Q: What does r2SCAN meta-GGA give for tetragonal LaNiCuGaSn (No. 129) (remark: metallic, and in good metals electrons carry most of the heat)?
A: The bulk over shear modulus is 3.19, the longitudinal sound speed is 4.23 km/s, the transverse sound speed is 1.99 km/s, the mean sound speed is 2.24 km/s, the Debye temperature is 248 K and the minimum lattice thermal conductivity is 0.63 W/(m K).

Q: What does r2SCAN+U+rVV10 give for orthorhombic TlCrCl3 (No. 62)?
A: The band centre from the valence band top (filled shells, Cl 3p) is -3.95 eV.

Task: estimate the r2SCAN meta-GGA result for hexagonal LaRh6GeSb3 (No. 187).
Answer: states at the Fermi level per eV per atom of its element (Sb 5p) 0.30

Task: estimate the r2SCAN+rVV10 result for monoclinic Cu3TeS (No. 11).
Answer: interband ε2 (0.5 eV) 33, interband ε2 (0.75 eV) 20, interband ε2 (1 eV) 8.5, interband ε2 (1.25 eV) 4.5, interband ε2 (1.5 eV) 3.8 and interband ε2 (2 eV) 2.3

Task: estimate the r2SCAN meta-GGA result for monoclinic Ca3MgU2N6 (No. 12).
Answer: field gradient Vzz (Mg) -1.19 ×10²¹ V/m², field gradient's asymmetry (Mg) 0.26, quadrupole coupling size (Mg) 5.74 MHz and highest NQR line (Mg) 1.70 MHz

Q: What does r2SCAN+U give for NiRhF6 (R-3)?
A: The bulk over shear modulus is 1.31, the longitudinal sound speed is 4.33 km/s, the transverse sound speed is 2.66 km/s, the mean sound speed is 2.94 km/s, the Debye temperature is 384 K and the minimum lattice thermal conductivity is 1.0 W/(m K).

Q: What does r2SCAN meta-GGA give for Mg3MnN3 (Cmcm)?
A: The mean spins with what they induce (Mn) is 1.97 μB.

Task: estimate the r2SCAN+U result for orthorhombic cobalt(III) oxide (Co2O3) (No. 61).
Answer: electron mass (along b) 1.5 m_e, electron mass (along a) 2.4 m_e and electron mass (along c) 14 m_e

Q: What does r2SCAN meta-GGA give for tetragonal HfZrCuIn (No. 99)?
A: The formation energy is -0.21 eV/atom.

Q: What does r2SCAN+rVV10 give for triclinic C18H13F3INO2 (No. 2)?
A: The formation energy is -0.25 eV/atom.

Q: What does r2SCAN meta-GGA give for orthorhombic Ba2RuN3 (No. 64)?
A: The volume is 18.9 Å³/atom.

Q: What does r2SCAN meta-GGA give for tetragonal ScTi4Fe5 (No. 123)?
A: The mean interband ε2 from 800 to 2500 nm is 13.

Q: What does r2SCAN meta-GGA give for rhombohedral MgPt4ZnGa2 (No. 166)?
A: The mean Bader basin volume (Mg) is 5.0 Å³, the mean Bader basin volume (Pt) is 20.2 Å³, the mean Bader basin volume (Zn) is 9.8 Å³ and the mean Bader basin volume (Ga) is 11.2 Å³.

Task: estimate the r2SCAN meta-GGA result for Ca5MnN5 (Pbcm).
Answer: mean Bader charge (Ca) 1.43 e, mean Bader charge (Mn) 1.51 e and mean Bader charge (N) -1.73 e

Task: estimate the r2SCAN meta-GGA result for rhombohedral KIn3Cr2O8(OH)6 (No. 166).
Answer: electron density of states mass 14 m_e, effective density of conduction states at 300 K 1.3e+21 per cm³, distance to the next conduction band 0.00 eV, hole mass 1.2 m_e, hole density of states mass 2.1 m_e and effective density of valence states at 300 K 7.7e+19 per cm³

Task: estimate the r2SCAN meta-GGA result for trigonal CaLaCo (No. 164).
Answer: net magnetic moment 0.00 μB/atom

Task: estimate the r2SCAN shifted to the HSE06 gap result for tetragonal Cs2BaPa2O7 (No. 139).
Answer: refractive index at 589 nm (across c) 1.91 and refractive index at 589 nm (along c) 1.96

Q: What does r2SCAN meta-GGA give for hexagonal Hf3C2As (No. 194)?
A: The interband ε2 (0.5 eV) is 16, the interband ε2 (0.75 eV) is 10, the interband ε2 (1 eV) is 8.7, the interband ε2 (1.25 eV) is 11, the interband ε2 (1.5 eV) is 13 and the interband ε2 (2 eV) is 23.

Task: estimate the r2SCAN meta-GGA result for Na2Rh2GeS6 (C2/m).
Answer: field gradient Vzz (Ge) 4.64 ×10²¹ V/m², field gradient's asymmetry (Ge) 0.68, quadrupole coupling size (Ge) 22.0 MHz and highest NQR line (Ge) 3.52 MHz

Task: estimate the r2SCAN meta-GGA result for tetragonal UNi2Si2 (No. 139).
Answer: elastic constant (C11) 242 GPa, elastic constant (C12) 80.3 GPa, elastic constant (C13) 106 GPa, elastic constant (C33) 258 GPa, elastic constant (C44) 80.4 GPa and elastic constant (C66) 71.1 GPa

Q: What does r2SCAN+rVV10 give for the Mössbauer hyperfine parameters of 119Sn in orthorhombic Pb2SnSe3 (No. 71)?
A: The isomer shift against CaSnO3 or SnO2 (Sn) is 3.76 mm/s, the quadrupole splitting (Sn) is -0.02 mm/s, the field gradient Vzz (Sn) is 0.24 ×10²¹ V/m² and the field gradient's asymmetry (Sn) is 0.20.

Task: estimate the r2SCAN meta-GGA result for monoclinic LaRuP2 (No. 11).
Answer: mean Bader charge (La) 1.63 e, mean Bader charge (Ru) -0.21 e and mean Bader charge (P) -0.71 e

Task: estimate the r2SCAN meta-GGA result for monoclinic La2YScS6 (No. 14).
Answer: electron density of states mass 1.5 m_e, effective density of conduction states at 300 K 4.7e+19 per cm³, distance to the next conduction band 0.06 eV, hole mass 0.64 m_e, hole density of states mass 0.80 m_e and effective density of valence states at 300 K 1.8e+19 per cm³

Q: What does r2SCAN meta-GGA give for Co4Ni7Ir (P-1)?
A: The electrons per atom (filled shells, Co 3d) is 7.7, the band centre from the Fermi level (filled shells, Co 3d) is -2.98 eV, the electrons per atom (filled shells, Ni 3d) is 8.8, the band centre from the Fermi level (filled shells, Ni 3d) is -2.36 eV, the electrons per atom (filled shells, Ir 5d) is 8.1 and the band centre from the Fermi level (filled shells, Ir 5d) is -3.77 eV.

Q: What does r2SCAN+U give for rhombohedral TlNiAsO4 (No. 148)?
A: The mean Bader basin volume (Tl) is 31.6 Å³, the mean Bader basin volume (Ni) is 8.5 Å³, the mean Bader basin volume (As) is 7.7 Å³ and the mean Bader basin volume (O) is 14.1 Å³.

Q: What does r2SCAN+rVV10 give for triclinic C18H24N4O8S2 (No. 2)?
A: The energy above hull is 163 meV/atom, the cohesive energy is 4.73 eV/atom and the density is 1.55 g/cm³.

Task: estimate the r2SCAN+SOC result for monoclinic Na2Mg3SnAs4 (No. 8).
Answer: valence spin splitting 9 meV, conduction spin splitting 36 meV and conduction spin splitting coefficient α 1.3 eV Å

Task: estimate the r2SCAN meta-GGA result for monoclinic GdAgW2O8 (No. 12).
Answer: calculated band gap 3.26 eV

Task: estimate the r2SCAN+rVV10 result for rhombohedral CsPuTe2 (No. 166).
Answer: other spins edge below the valence band top 1.08 eV and other spins edge above the conduction band bottom 1.05 eV

Q: What does r2SCAN+rVV10 give for triclinic C5H10N3O4P (No. 2)?
A: The electron density of states mass is 8.2 m_e, the effective density of conduction states at 300 K is 5.9e+20 per cm³, the distance to the next conduction band is 0.00 eV, the hole mass is 13 m_e, the hole density of states mass is 15 m_e and the effective density of valence states at 300 K is 1.4e+21 per cm³.

Task: estimate the r2SCAN+rVV10 result for cubic Fr2BiCuBr6 (No. 225).
Answer: mean electron effective mass 0.30 m_e

Task: estimate the r2SCAN+rVV10 result for tetragonal Ca2Sc2Bi2S (No. 139).
Answer: volume 27.2 Å³/atom